First-principles data

C15 ZrMo2 (Fd-3m, cubic), orientation-averaged, single crystal, diffuse surface scattering (p = 0) | RPBE + a Boltzmann size-effect model (remark: not checked against measurements; its bulk resistivity comes from a calculation that missed its lab check) | 295 K resistivity of a 5 nm-thick film 25.0 μΩ cm | 295 K resistivity of a 10 nm-thick film 19.4 μΩ cm | 295 K resistivity of a 20 nm-thick film 16.4 μΩ cm | 295 K resistivity of a 50 nm-thick film 14.6 μΩ cm
W5Si3 (I4/mcm), (101) top surface, current in that plane and perpendicular to [11-1], single crystal with fully diffuse surfaces | r2SCAN + a Boltzmann size-effect model (remark: not checked against measurements; its bulk resistivity comes from a calculation that missed its lab check) | 295 K resistivity of a 5 nm-thick film 60.0 μΩ cm | 295 K resistivity of a 10 nm-thick film 52.5 μΩ cm | 295 K resistivity of a 20 nm-thick film 48.9 μΩ cm
intermetallic Pt2CdZn (P4/mmm, tetragonal), monocrystalline with (100) top facet, current flow along [010], zero surface specularity | r2SCAN + a Boltzmann size-effect model (remark: not checked against measurements; its bulk resistivity comes from a calculation that missed its lab check) | 295 K resistivity of a 5 nm-thick film 22.0 μΩ cm | 295 K resistivity of a 10 nm-thick film 13.2 μΩ cm | 295 K resistivity of a 20 nm-thick film 8.49 μΩ cm
intermetallic LaPd (Cmcm, orthorhombic), (101)-oriented single crystal, current in the (101) plane at 90° to [10-1], completely diffuse boundary scattering at the surfaces | r2SCAN + a Boltzmann size-effect model (remark: not checked against measurements; its bulk resistivity comes from a calculation that missed its lab check) | 295 K resistivity of a 5 nm-thick film 50.7 μΩ cm | 295 K resistivity of a 10 nm-thick film 40.0 μΩ cm | 295 K resistivity of a 20 nm-thick film 34.9 μΩ cm
hafnium silicide (Hf2Si) (I4/mcm, tetragonal), monocrystalline with (110) top facet, current flow along [001], zero surface specularity | r2SCAN + a Boltzmann size-effect model (remark: not checked against measurements; its bulk resistivity comes from a calculation that missed its lab check) | 295 K resistivity of a 5 nm-thick film 20.0 μΩ cm | 295 K resistivity of a 10 nm-thick film 16.7 μΩ cm | 295 K resistivity of a 20 nm-thick film 15.0 μΩ cm
Heusler Pd2ScAl, monocrystalline with (110) top facet, current flow along [1-10], zero surface specularity | r2SCAN + a Boltzmann size-effect model (remark: not checked against measurements; its bulk resistivity comes from a calculation that missed its lab check; the lattice has imaginary phonons at 295 K in one or more functionals) | 295 K resistivity of a 5 nm-thick film 38.1 μΩ cm | 295 K resistivity of a 10 nm-thick film 29.0 μΩ cm | 295 K resistivity of a 20 nm-thick film 24.7 μΩ cm
nickel boride (Ni2B) (I4/mcm, tetragonal), (100)-oriented single crystal, current in the (100) plane at 90° to [001], completely diffuse boundary scattering at the surfaces | r2SCAN + a Boltzmann size-effect model (remark: not checked against measurements; its bulk resistivity comes from a calculation that missed its lab check) | 295 K resistivity of a 5 nm-thick film 14.4 μΩ cm | 295 K resistivity of a 10 nm-thick film 12.0 μΩ cm | 295 K resistivity of a 20 nm-thick film 10.7 μΩ cm
intermetallic Al5W (P6322, hexagonal), monocrystalline with (10-11) top facet, current flow along [-12-10], zero surface specularity | r2SCAN + a Boltzmann size-effect model (remark: not checked against measurements; its bulk resistivity comes from a calculation that missed its lab check) | 295 K resistivity of a 5 nm-thick film 26.7 μΩ cm | 295 K resistivity of a 10 nm-thick film 19.1 μΩ cm | 295 K resistivity of a 20 nm-thick film 14.8 μΩ cm
CaNiN (P42/mmc), averaged over orientations, single crystal with fully diffuse surfaces | PBEsol + a Boltzmann size-effect model (remark: not checked against measurements; its bulk resistivity comes from a calculation that missed its lab check) | 295 K resistivity of a 5 nm-thick film 138 μΩ cm | 295 K resistivity of a 10 nm-thick film 89.5 μΩ cm | 295 K resistivity of a 20 nm-thick film 62.1 μΩ cm | 295 K resistivity of a 50 nm-thick film 43.8 μΩ cm
intermetallic Al2NiSc (Cmcm, orthorhombic), monocrystalline with (001) top facet, current flow along [100], zero surface specularity | r2SCAN + a Boltzmann size-effect model (remark: not checked against measurements; its bulk resistivity comes from a calculation that missed its lab check) | 295 K resistivity of a 5 nm-thick film 20.8 μΩ cm | 295 K resistivity of a 10 nm-thick film 16.2 μΩ cm | 295 K resistivity of a 20 nm-thick film 13.6 μΩ cm
Mg (Im-3m, cubic), monocrystalline with (111) top facet, current flow along [10-1], zero surface specularity | r2SCAN + a Boltzmann size-effect model (remark: the phonons aren't converged; the lattice has imaginary phonons at 295 K in one or more functionals) | 295 K resistivity of a 5 nm-thick film 14.2 μΩ cm | 295 K resistivity of a 10 nm-thick film 10.4 μΩ cm | 295 K resistivity of a 20 nm-thick film 8.22 μΩ cm
tungsten cobalt boride (W2CoB2) (Immm, orthorhombic), orientation-averaged, single crystal, diffuse surface scattering (p = 0) | PBEsol + a Boltzmann size-effect model (remark: not checked against measurements; its bulk resistivity comes from a calculation that missed its lab check) | 295 K resistivity of a 5 nm-thick film 28.9 μΩ cm | 295 K resistivity of a 10 nm-thick film 23.3 μΩ cm | 295 K resistivity of a 20 nm-thick film 20.4 μΩ cm | 295 K resistivity of a 50 nm-thick film 18.8 μΩ cm
CrB-type CaSi (Cmcm), (001) top surface, current along [100], single crystal with fully diffuse surfaces | r2SCAN + a Boltzmann size-effect model (remark: not checked against measurements; its bulk resistivity comes from a calculation that missed its lab check) | 295 K resistivity of a 5 nm-thick film 74.5 μΩ cm | 295 K resistivity of a 10 nm-thick film 57.5 μΩ cm | 295 K resistivity of a 20 nm-thick film 48.3 μΩ cm
B19 WIr, orientation-averaged, single crystal, diffuse surface scattering (p = 0) | r2SCAN+SOC + a Boltzmann size-effect model (remark: not checked against measurements; its bulk resistivity comes from a calculation that missed its lab check) | 295 K resistivity of a 5 nm-thick film 23.1 μΩ cm | 295 K resistivity of a 10 nm-thick film 18.6 μΩ cm | 295 K resistivity of a 20 nm-thick film 16.2 μΩ cm | 295 K resistivity of a 50 nm-thick film 14.9 μΩ cm
intermetallic SrAu5 (P6/mmm, hexagonal), (10-11)-oriented single crystal, current in the (10-11) plane at 90° to [-12-10], completely diffuse boundary scattering at the surfaces | r2SCAN + a Boltzmann size-effect model (remark: not checked against measurements; its bulk resistivity comes from a calculation that missed its lab check) | 295 K resistivity of a 5 nm-thick film 35.9 μΩ cm | 295 K resistivity of a 10 nm-thick film 25.5 μΩ cm | 295 K resistivity of a 20 nm-thick film 20.3 μΩ cm
In (I4/mmm), averaged over orientations, single crystal with fully diffuse surfaces | r2SCAN+SOC + a Boltzmann size-effect model | 295 K resistivity of a 5 nm-thick film 17.8 μΩ cm | 295 K resistivity of a 10 nm-thick film 14.1 μΩ cm | 295 K resistivity of a 20 nm-thick film 12.2 μΩ cm | 295 K resistivity of a 50 nm-thick film 11.1 μΩ cm
calcium nickel germanide (CaNi2Ge2) (I4/mmm, tetragonal), monocrystalline with (110) top facet, current flow along [1-10], zero surface specularity | r2SCAN + a Boltzmann size-effect model (remark: not checked against measurements; its bulk resistivity comes from a calculation that missed its lab check) | 295 K resistivity of a 5 nm-thick film 27.5 μΩ cm | 295 K resistivity of a 10 nm-thick film 23.4 μΩ cm | 295 K resistivity of a 20 nm-thick film 21.3 μΩ cm
Al3Ni (Pnma), (111) top surface, current in that plane and perpendicular to [10-1], single crystal with fully diffuse surfaces | r2SCAN + a Boltzmann size-effect model (remark: not checked against measurements; its bulk resistivity comes from a calculation that missed its lab check) | 295 K resistivity of a 5 nm-thick film 25.0 μΩ cm | 295 K resistivity of a 10 nm-thick film 19.1 μΩ cm | 295 K resistivity of a 20 nm-thick film 15.9 μΩ cm
AlB2-type NbB2 (P6/mmm, hexagonal), monocrystalline with (0001) top facet, current flow along [11-20], zero surface specularity | r2SCAN + a Boltzmann size-effect model (remark: not checked against measurements; its bulk resistivity comes from a calculation that missed its lab check) | 295 K resistivity of a 5 nm-thick film 15.8 μΩ cm | 295 K resistivity of a 10 nm-thick film 12.9 μΩ cm | 295 K resistivity of a 20 nm-thick film 11.3 μΩ cm
intermetallic MoPt (Pmma, orthorhombic), orientation-averaged, single crystal, diffuse surface scattering (p = 0) | PBEsol + a Boltzmann size-effect model (remark: not checked against measurements; its bulk resistivity comes from a calculation that missed its lab check) | 295 K resistivity of a 5 nm-thick film 35.6 μΩ cm | 295 K resistivity of a 10 nm-thick film 29.4 μΩ cm | 295 K resistivity of a 20 nm-thick film 26.3 μΩ cm | 295 K resistivity of a 50 nm-thick film 24.5 μΩ cm
D022 TaPd3, monocrystalline with (001) top facet, current flow along [100], zero surface specularity | r2SCAN + a Boltzmann size-effect model (remark: not checked against measurements; its bulk resistivity comes from a calculation that missed its lab check) | 295 K resistivity of a 5 nm-thick film 20.2 μΩ cm | 295 K resistivity of a 10 nm-thick film 15.1 μΩ cm | 295 K resistivity of a 20 nm-thick film 12.1 μΩ cm
L12 NbRu3, monocrystalline with (001) top facet, current flow along [100], zero surface specularity | r2SCAN + a Boltzmann size-effect model (remark: not checked against measurements; its bulk resistivity comes from a calculation that missed its lab check) | 295 K resistivity of a 5 nm-thick film 18.3 μΩ cm | 295 K resistivity of a 10 nm-thick film 15.6 μΩ cm | 295 K resistivity of a 20 nm-thick film 14.1 μΩ cm
L12 TaRh3 (Pm-3m, cubic), orientation-averaged, single crystal, diffuse surface scattering (p = 0) | r2SCAN + a Boltzmann size-effect model (remark: not checked against measurements; its bulk resistivity comes from a calculation that missed its lab check) | 295 K resistivity of a 5 nm-thick film 17.9 μΩ cm | 295 K resistivity of a 10 nm-thick film 13.4 μΩ cm | 295 K resistivity of a 20 nm-thick film 10.8 μΩ cm | 295 K resistivity of a 50 nm-thick film 9.25 μΩ cm
C49 ZrSi2, (001)-oriented single crystal, current in the (001) plane at 90° to [100], completely diffuse boundary scattering at the surfaces | r2SCAN + a Boltzmann size-effect model (remark: not checked against measurements; its bulk resistivity comes from a calculation that missed its lab check) | 295 K resistivity of a 5 nm-thick film 76.1 μΩ cm | 295 K resistivity of a 10 nm-thick film 56.5 μΩ cm | 295 K resistivity of a 20 nm-thick film 45.3 μΩ cm